First-principles data

Q: What does rigid-ion Morse (force field) give for CaO₆SrTi₂ (space group I-42m) (+3% shear, axes [100] and [001]) (remark: without LO-TO splitting)?
A: The highest-frequency Γ mode without LO–TO splitting is 880 cm⁻¹.